With DFT-r2SCAN, we obtain for an In atom (bonded to 6 O; 3.15 Å from the defect) at interstitial H (charge +1; as a hydroxyl; nearest metals Ga at 2.4 Å, In at 2.6 Å, Ga at 2.7 Å, Ga at 2.7 Å and In at 3.2 Å) in amorphous In-Ga-Zn oxide (In:Ga:Zn = 3:2:1) (remark: such values missed their lab check, which had only other elements; a learned potential made the glass) a QCC C_Q for In-115 of 216 MHz and a quadrupolar asymmetry of 0.87.
With LAK on r2SCAN geometries, we obtain for an In atom (bonded to 5 O; 3.94 Å from the defect) at interstitial H (charge +1; as a hydroxyl; nearest metals In at 2.5 Å, In at 2.6 Å, In at 2.6 Å, In at 2.7 Å and In at 3.2 Å) in amorphous In-Ga-Zn oxide (In:Ga:Zn = 10:1:1) (remark: such values missed their lab check, which had only other elements; a learned potential made the glass) a QCC C_Q for In-115 of 153 MHz.
Calculations on an In atom (bonded to 6 O; 3.58 Å from the defect) at interstitial H (charge +1; as a hydroxyl; nearest metals Ga at 2.4 Å, In at 2.6 Å, In at 2.7 Å, In at 3.4 Å and In at 3.6 Å) in amorphous In-Ga-O with In:Ga = 3:1 with LAK on r2SCAN geometries (remark: such values missed their lab check, which had only other elements; a learned potential made the glass) yield a QCC C_Q for In-115 of 311 MHz.
Calculations on an In atom (bonded to 6 O; to 5 O without the defect; 3.24 Å from the defect) at interstitial H (charge -1; as a hydroxyl; nearest metals Zn at 2.4 Å, In at 2.6 Å, In at 2.7 Å, Zn at 2.8 Å and In at 2.9 Å) in amorphous In-Zn-O with In:Zn = 2:1 with HSE06 on r2SCAN geometries (remark: such values missed their lab check, which had only other elements; a learned potential made the glass; it may ionize in a larger cell; metals trap two of the electrons, and in HSE06 such forms are almost never as stable as charge +1; includes a lasting rearrangement of the glass) yield a QCC C_Q for In-115 of 298 MHz.
With LAK on r2SCAN geometries, we obtain for an In atom (bonded to 4 O; to 5 O without the defect; 2.33 Å from the defect) at an O vacancy (charge 0; the missing O was bonded to 4 In; nearest metals In at 1.9 Å, In at 2.3 Å, In at 2.6 Å, In at 2.6 Å and In at 2.8 Å) in non-crystalline In–Ga–Zn oxide with [In]:[Ga]:[Zn] = 3:1:1 (remark: such values missed their lab check, which had only other elements; a learned potential made the glass; it may ionize in a larger cell) a QCC C_Q for In-115 of -343 MHz.
Calculations on an In atom (bonded to 5 O at 2.08 to 2.40 Å) in amorphous In-Ga-O with In:Ga = 2:1 (quenched structure 6, no defects) with LAK on r2SCAN geometries (remark: such values missed their lab check, which had only other elements; a learned potential made the glass) yield a QCC C_Q for In-115 of -101 MHz.
Calculations on an In atom (bonded to 6 O at 2.10 to 2.48 Å) in non-crystalline In–Ga–Zn oxide with [In]:[Ga]:[Zn] = 1:1:4 (quenched structure 6, no defects) with r2SCAN with semicore states (remark: such values missed their lab check, which had only other elements; a learned potential made the glass) yield a QCC C_Q for In-115 of 387 MHz.
With LAK on r2SCAN geometries, we obtain for an In atom (with a share of the trapped electrons; neighbours O at 2.14, 2.17, 2.20, 2.27 and 2.49 Å; nearest metal Ga at 2.68 Å; 2.75 Å from the defect) at interstitial H (charge -1; as a hydroxyl; nearest metals Ga at 2.5 Å, In at 2.7 Å, In at 2.8 Å, In at 3.2 Å and Ga at 3.2 Å) in non-crystalline In–Ga–Zn oxide with [In]:[Ga]:[Zn] = 1:4:1 (remark: such values missed their lab check, which had only other elements; a learned potential made the glass; metals trap two of the electrons, and in HSE06 such forms are almost never as stable as charge +1) a QCC C_Q for In-115 of 133 MHz and a quadrupolar asymmetry of 0.71.
Calculations on an In atom (bonded to 5 O at 2.07 to 2.15 Å) in amorphous In-Zn-O with In:Zn = 5:1 (quenched structure 3, no defects) with r2SCAN with semicore states (remark: such values missed their lab check, which had only other elements; a learned potential made the glass) yield a QCC C_Q for In-115 of 212 MHz.
Calculations on an In atom (bonded to 6 O at 2.12 to 2.30 Å) (the lower in coupling of 2 such) in non-crystalline In–Ga–Zn oxide with [In]:[Ga]:[Zn] = 2:1:3 (quenched structure 3, no defects) with LAK on r2SCAN geometries (remark: such values missed their lab check, which had only other elements; a learned potential made the glass) yield a QCC C_Q for In-115 of 166 MHz.
With r2SCAN with semicore states, we obtain for an In atom (bonded to 6 O at 2.11 to 2.47 Å) in non-crystalline In–Ga–Zn oxide with [In]:[Ga]:[Zn] = 4:1:1 (quenched structure 7, no defects) (remark: such values missed their lab check, which had only other elements; a learned potential made the glass) a QCC C_Q for In-115 of 193 MHz.
With LAK on r2SCAN geometries, we obtain for an In atom (bonded to 4 O at 2.01 to 2.11 Å) in non-crystalline In–Ga–Zn oxide with [In]:[Ga]:[Zn] = 2:1:1 (quenched structure 8, no defects) (remark: such values missed their lab check, which had only other elements; a learned potential made the glass) a QCC C_Q for In-115 of -186 MHz.
With DFT-r2SCAN, we obtain for an In atom (with a share of the trapped electrons; neighbours O at 2.14, 2.20, 2.21 and 2.38 Å; nearest metal Zn at 2.81 Å; 1.89 Å from the defect) at an O vacancy with one H 2.2 Å away (charge -1; as H on metal; the missing O was bonded to 1 In and 3 Zn; the metals nearest to the vacant site are Zn at 1.6 Å, In at 1.9 Å, Zn at 2.1 Å, Zn at 2.2 Å and Zn at 3.2 Å) in amorphous In-Zn-O with In:Zn = 1:3 (remark: such values missed their lab check, which had only other elements; a learned potential made the glass; the structure isn't a minimum in HSE06; it may ionize in a larger cell; metals trap two of the electrons, and in HSE06 such forms are almost never as stable as charge +1) a QCC C_Q for In-115 of -231 MHz and a quadrupolar asymmetry of 0.03.
With HSE06 on r2SCAN geometries, we obtain for an In atom (bonded to 5 O and 1 H; to 6 O without the defect; 2.00 Å from the defect) at an O vacancy with one H 2.7 Å away (charge -1; as H on metal; the missing O was bonded to 1 In and 2 Ga; the metals nearest to the vacant site are Ga at 0.8 Å, In at 2.3 Å, Ga at 2.8 Å, Ga at 3.2 Å and Ga at 3.5 Å) in amorphous In-Ga-O with In:Ga = 1:2 (remark: such values missed their lab check, which had only other elements; a learned potential made the glass; metals trap two of the electrons, and in HSE06 such forms are almost never as stable as charge +1; the sign means little, as η is near 1) a QCC C_Q for In-115 of -121 MHz.
Calculations on an In atom (bonded to 5 O at 2.07 to 2.29 Å) (the higher in coupling of 2 such) in amorphous In-Ga-Zn oxide (In:Ga:Zn = 5:1:3) (defect-free, quenched sample 6) with r2SCAN with semicore states (remark: such values missed their lab check, which had only other elements; a learned potential made the glass) yield a QCC C_Q for In-115 of 218 MHz.
Calculations on an In atom (bonded to 5 O; 3.33 Å from the defect) at an O vacancy (charge 0; the missing O was bonded to 2 In and 1 Zn; nearest metals Zn at 1.6 Å, In at 1.7 Å, In at 1.8 Å, In at 3.3 Å and Zn at 3.6 Å) in amorphous In-Zn-O with In:Zn = 1:2 with LAK on r2SCAN geometries (remark: such values missed their lab check, which had only other elements; a learned potential made the glass) yield a QCC C_Q for In-115 of 126 MHz.
Calculations on an In atom (bonded to 4 O and 1 H; to 5 O without the defect; 2.22 Å from the defect) at an O vacancy holding two H (charge +2; as one H on metal and a hydroxyl; the missing O was bonded to 2 In and 2 Ga; nearest metals Ga at 2.0 Å, In at 2.3 Å, Ga at 2.3 Å, In at 3.0 Å and In at 3.3 Å) in amorphous In-Ga-O with In:Ga = 1:1 with DFT-r2SCAN (remark: such values missed their lab check, which had only other elements; a learned potential made the glass; the sign means little, as η is near 1) yield a QCC C_Q for In-115 of 252 MHz and a quadrupolar asymmetry of 0.92.
Calculations on an In atom (bonded to 6 O; to 5 O without the defect; 3.51 Å from the defect) at an O vacancy holding one H (charge +1; as H on metal; the missing O was bonded to 3 In; nearest metals In at 2.1 Å, In at 2.2 Å, In at 2.3 Å, In at 3.1 Å and In at 3.2 Å) in In2O3 with an amorphous structure with DFT-r2SCAN (remark: such values missed their lab check, which had only other elements; a learned potential made the glass) yield a QCC C_Q for In-115 of 286 MHz and a quadrupolar asymmetry of 0.38.
With HSE06 on r2SCAN geometries, we obtain for an In atom (bonded to 5 O; 3.91 Å from the defect) at an O vacancy holding one H (charge -1; as H on metal; the missing O was bonded to 3 In and 1 Zn; nearest metals In at 1.7 Å, Zn at 1.7 Å, In at 2.1 Å, In at 2.5 Å and Ga at 3.6 Å) in amorphous InGaZnO4 (remark: such values missed their lab check, which had only other elements; a learned potential made the glass; it may ionize in a larger cell; metals trap two of the electrons, and in HSE06 such forms are almost never as stable as charge +1) a QCC C_Q for In-115 of 293 MHz.
With LAK on r2SCAN geometries, we obtain for an In atom (bonded to 6 O at 2.06 to 2.53 Å) in non-crystalline In–Ga–Zn oxide with [In]:[Ga]:[Zn] = 2:1:2 (quenched structure 5, no defects) (remark: such values missed their lab check, which had only other elements; a learned potential made the glass) a QCC C_Q for In-115 of -194 MHz.
With LAK on r2SCAN geometries, we obtain for an In atom (bonded to 4 O and 2 H; to 6 O without the defect; 1.91 Å from the defect) at an O vacancy holding two H (charge 0; as two H on metals; the missing O was bonded to 1 In and 2 Ga; nearest metals Ga at 2.0 Å, In at 2.1 Å, Ga at 2.5 Å, In at 3.0 Å and Ga at 3.4 Å) in non-crystalline In–Ga–Zn oxide with [In]:[Ga]:[Zn] = 2:3:1 (remark: such values missed their lab check, which had only other elements; a learned potential made the glass) a QCC C_Q for In-115 of 347 MHz.
With LAK on r2SCAN geometries, we obtain for an In atom (bonded to 6 O at 2.17 to 2.32 Å) in non-crystalline In–Ga–Zn oxide with [In]:[Ga]:[Zn] = 1:3:2 (quenched structure 6, no defects) (remark: such values missed their lab check, which had only other elements; a learned potential made the glass) a QCC C_Q for In-115 of -80 MHz.
With DFT-r2SCAN, we obtain for an In atom (bonded to 6 O; to 5 O without the defect; 3.72 Å from the defect) at an O vacancy (charge +2; the missing O was bonded to 3 In and 1 Ga; nearest metals In at 2.4 Å, In at 2.5 Å, Ga at 2.6 Å, In at 2.8 Å and Zn at 3.4 Å) in non-crystalline In–Ga–Zn oxide with [In]:[Ga]:[Zn] = 5:1:6 (remark: such values missed their lab check, which had only other elements; a learned potential made the glass) a QCC C_Q for In-115 of 259 MHz and a quadrupolar asymmetry of 0.43.
Calculations on an In atom (bonded to 5 O; 3.64 Å from the defect) at interstitial H (charge -1; as H on metal; nearest metals Ga at 1.7 Å, In at 1.9 Å, Zn at 2.8 Å, Zn at 2.9 Å and Zn at 3.2 Å) in non-crystalline In–Ga–Zn oxide with [In]:[Ga]:[Zn] = 1:1:2 with HSE06 on r2SCAN geometries (remark: such values missed their lab check, which had only other elements; a learned potential made the glass; usually not the lowest form at this charge) yield a QCC C_Q for In-115 of 274 MHz.